Simulation summary

## TaWCo<sub>3</sub> in #9
r2SCAN meta-GGA results
enthalpy of formation: 0.08 eV per atom

## Ga<sub>2</sub>AlP<sub>3</sub> in #8
DD-r2SCANH results
computed largest E<sub>g</sub> near the Fermi energy: 2.426 eV
computed occupied-unoccupied gap: 2.426 eV